Crystal & Symmetry & System & Functional & Result \\
\hline
TaW$_{7}$ & No. 65 & - & PET-MAD-S 1.6 (machine-learned potential) & polycrystalline shear modulus in the Voigt-Reuss-Hill approximation 117.0 GPa; Hill-averaged Young's modulus 298.5 GPa; relative energy E$_{rel}$ (reference: Immm structure) -2.71 meV per atom; Poisson's ratio (Hill) 0.276; isotropic aggregate V$_{P}$ 4.476 km/s; v$_{t}$ (polycrystal) 2.491 km/s \\
zinc tetracyanidoborate & P$\bar{3}$m1, trigonal & - & PET-MAD-S 1.6+D3(BJ) (machine-learned potential) & polycrystalline shear modulus in the Voigt-Reuss-Hill approximation 10.70 GPa; Hill-averaged Young's modulus 27.38 GPa; single-crystal elastic constant C11 46.40 GPa; single-crystal elastic constant C12 20.40 GPa; single-crystal elastic constant C13 8.54 GPa; single-crystal elastic constant C33 28.18 GPa \\
B$_{2}$GaAl$_{2}$N$_{5}$ & No. 119 & - & PET-OMat-S+D3(BJ) (machine-learned potential) & polycrystalline shear modulus in the Voigt-Reuss-Hill approximation 159.0 GPa; Hill-averaged Young's modulus 391.9 GPa; single-crystal elastic constant C11 503.7 GPa; single-crystal elastic constant C12 44.22 GPa; single-crystal elastic constant C13 162.7 GPa; single-crystal elastic constant C33 455.0 GPa \\
LiAg3HfTe4 & P-43m & - & PET-MAD-S 1.6 (machine-learned potential) & polycrystalline shear modulus in the Voigt-Reuss-Hill approximation 11.90 GPa; Hill-averaged Young's modulus 31.48 GPa; single-crystal elastic constant C11 45.33 GPa; single-crystal elastic constant C12 21.60 GPa; single-crystal elastic constant C44 11.93 GPa; Poisson's ratio (Hill) 0.322 \\
PdSiS & No. 29 & - & DFT (r2SCAN) & polycrystalline shear modulus in the Voigt-Reuss-Hill approximation 67.73 GPa; Hill-averaged Young's modulus 172.2 GPa; Poisson's ratio (Hill) 0.272; isotropic aggregate V$_{P}$ 6.207 km/s; v$_{t}$ (polycrystal) 3.476 km/s \\
ZnMn$_{2}$TiO$_{6}$ & No. 146 & - & PET-OMat-S (machine-learned potential) & polycrystalline shear modulus in the Voigt-Reuss-Hill approximation 62.02 GPa; Hill-averaged Young's modulus 162.0 GPa; single-crystal elastic constant C11 275.2 GPa; single-crystal elastic constant C12 112.2 GPa; single-crystal elastic constant C13 76.56 GPa; single-crystal elastic constant C33 198.1 GPa \\
Sn2ZnN & P63/mmc & on the lattice of Ti2ZnN & PET-OMat-S (machine-learned potential) & polycrystalline shear modulus in the Voigt-Reuss-Hill approximation 52.69 GPa; Hill-averaged Young's modulus 148.5 GPa; single-crystal elastic constant C11 325.9 GPa; single-crystal elastic constant C12 243.1 GPa; single-crystal elastic constant C13 245.8 GPa; single-crystal elastic constant C33 335.3 GPa \\
BaCuMnSe$_{3}$ & No. 11 & - & SevenNet-0 (machine-learned potential) & polycrystalline shear modulus in the Voigt-Reuss-Hill approximation 15.34 GPa; Hill-averaged Young's modulus 40.93 GPa; Poisson's ratio (Hill) 0.334; isotropic aggregate V$_{P}$ 3.313 km/s; v$_{t}$ (polycrystal) 1.655 km/s; Debye characteristic temperature from elastic data 190.7 K \\
Mn4CuC2As & P-6m2 & - & PET-OMat-S (machine-learned potential) & polycrystalline shear modulus in the Voigt-Reuss-Hill approximation 51.57 GPa; Hill-averaged Young's modulus 139.7 GPa; single-crystal elastic constant C11 247.0 GPa; single-crystal elastic constant C12 123.0 GPa; single-crystal elastic constant C13 126.0 GPa; single-crystal elastic constant C33 201.6 GPa \\
CdNi$_{2}$Al & No. 123 & - & SevenNet-l3i5 (machine-learned potential) & polycrystalline shear modulus in the Voigt-Reuss-Hill approximation 38.06 GPa; Hill-averaged Young's modulus 104.1 GPa; single-crystal elastic constant C11 177.6 GPa; single-crystal elastic constant C12 113.6 GPa; single-crystal elastic constant C13 110.5 GPa; single-crystal elastic constant C33 154.5 GPa \\
K4CdAsP & R3m & - & PET-OMat-S (machine-learned potential) & polycrystalline shear modulus in the Voigt-Reuss-Hill approximation 7.26 GPa; Hill-averaged Young's modulus 18.81 GPa; single-crystal elastic constant C11 26.84 GPa; single-crystal elastic constant C12 8.75 GPa; single-crystal elastic constant C13 8.10 GPa; single-crystal elastic constant C33 35.12 GPa \\
VWRh$_{10}$ & No. 44 & - & SevenNet-0 (machine-learned potential) & polycrystalline shear modulus in the Voigt-Reuss-Hill approximation 58.65 GPa; Hill-averaged Young's modulus 163.4 GPa; Poisson's ratio (Hill) 0.393; isotropic aggregate V$_{P}$ 5.207 km/s; v$_{t}$ (polycrystal) 2.184 km/s; Debye characteristic temperature from elastic data 303.5 K \\
Cd$_{2}$SiO$_{4}$ & No. 139 & - & MACE-MPA-0 (machine-learned potential) & polycrystalline shear modulus in the Voigt-Reuss-Hill approximation 70.71 GPa; Hill-averaged Young's modulus 185.7 GPa; single-crystal elastic constant C11 245.4 GPa; single-crystal elastic constant C12 126.1 GPa; single-crystal elastic constant C13 132.3 GPa; single-crystal elastic constant C33 218.9 GPa \\
CsCaBiBr$_{6}$ & No. 162 & - & PET-OMAD-S (machine-learned potential) & polycrystalline shear modulus in the Voigt-Reuss-Hill approximation 2.89 GPa; Hill-averaged Young's modulus 7.69 GPa; maximum phonon frequency at Γ (simulation cell) 253.1 1/cm; energy per atom referenced to the P312 atomic arrangement 54.04 meV per atom; Poisson's ratio (Hill) 0.330 \\
Co$_{2}$Pt$_{2}$Ni$_{7}$ & No. 12 & - & EAM (force field) & polycrystalline shear modulus in the Voigt-Reuss-Hill approximation 67.23 GPa; Hill-averaged Young's modulus 180.6 GPa; Poisson's ratio (Hill) 0.343; isotropic aggregate V$_{P}$ 4.812 km/s; v$_{t}$ (polycrystal) 2.352 km/s; Debye characteristic temperature from elastic data 349.3 K \\
TeSe & No. 194 & - & PET-OMAD-S (machine-learned potential) & polycrystalline shear modulus in the Voigt-Reuss-Hill approximation 12.74 GPa; Hill-averaged Young's modulus 35.82 GPa; relative energy E$_{rel}$ (reference: P1 structure) 153.6 meV per atom; Poisson's ratio (Hill) 0.406 \\
Ti8Sn & I4/mmm & - & PET-MAD-S 1.6 (machine-learned potential) & polycrystalline shear modulus in the Voigt-Reuss-Hill approximation 47.90 GPa; Hill-averaged Young's modulus 123.7 GPa; single-crystal elastic constant C11 176.6 GPa; single-crystal elastic constant C12 43.52 GPa; single-crystal elastic constant C13 80.56 GPa; single-crystal elastic constant C33 126.6 GPa \\
Hf$_{2}$FeAl & No. 123 & - & PET-OMat-S (machine-learned potential) & polycrystalline shear modulus in the Voigt-Reuss-Hill approximation 38.80 GPa; Hill-averaged Young's modulus 105.7 GPa; single-crystal elastic constant C11 172.7 GPa; single-crystal elastic constant C12 112.6 GPa; single-crystal elastic constant C13 113.6 GPa; single-crystal elastic constant C33 139.8 GPa \\
CoCu$_{4}$Al$_{2}$ & No. 107 & - & EAM (force field) & polycrystalline shear modulus in the Voigt-Reuss-Hill approximation 30.90 GPa; Hill-averaged Young's modulus 83.38 GPa; single-crystal elastic constant C11 121.6 GPa; single-crystal elastic constant C12 56.09 GPa; single-crystal elastic constant C13 93.31 GPa; single-crystal elastic constant C33 134.4 GPa \\
Hf$_{2}$ZnAl & No. 38 & - & MACE-MPA-0 (machine-learned potential) & polycrystalline shear modulus in the Voigt-Reuss-Hill approximation 63.01 GPa; Hill-averaged Young's modulus 159.4 GPa; relative energy E$_{rel}$ (reference: Pmmm structure) -38.13 meV per atom; Poisson's ratio (Hill) 0.265; isotropic aggregate V$_{P}$ 4.419 km/s; v$_{t}$ (polycrystal) 2.498 km/s \\
CuPdAu7 & P-31c & - & PET-OMAD-S (machine-learned potential) & polycrystalline shear modulus in the Voigt-Reuss-Hill approximation 26.50 GPa; Hill-averaged Young's modulus 75.47 GPa; maximum phonon frequency at Γ (simulation cell) 181.4 1/cm; energy per atom referenced to the P312 atomic arrangement 2.272 meV per atom; Poisson's ratio (Hill) 0.424; isotropic aggregate V$_{P}$ 3.368 km/s \\
Nb2TaMo & Fm-3m & on the lattice of Nb2WMo & SevenNet-l3i5 (machine-learned potential) & polycrystalline shear modulus in the Voigt-Reuss-Hill approximation 29.65 GPa; Hill-averaged Young's modulus 85.30 GPa; single-crystal elastic constant C11 286.2 GPa; single-crystal elastic constant C12 203.1 GPa; single-crystal elastic constant C44 23.60 GPa; Poisson's ratio (Hill) 0.438 \\
InCu$_{3}$Se$_{2}$ & No. 12 & - & MACE-MPA-0 (machine-learned potential) & polycrystalline shear modulus in the Voigt-Reuss-Hill approximation 14.54 GPa; Hill-averaged Young's modulus 37.69 GPa; Poisson's ratio (Hill) 0.296; isotropic aggregate V$_{P}$ 2.786 km/s; v$_{t}$ (polycrystal) 1.501 km/s; Debye characteristic temperature from elastic data 184.2 K \\
CoCu & No. 5 & - & SevenNet-0 (machine-learned potential) & polycrystalline shear modulus in the Voigt-Reuss-Hill approximation 47.02 GPa; Hill-averaged Young's modulus 128.7 GPa; Poisson's ratio (Hill) 0.369; isotropic aggregate V$_{P}$ 5.043 km/s; v$_{t}$ (polycrystal) 2.299 km/s; Debye characteristic temperature from elastic data 342.5 K \\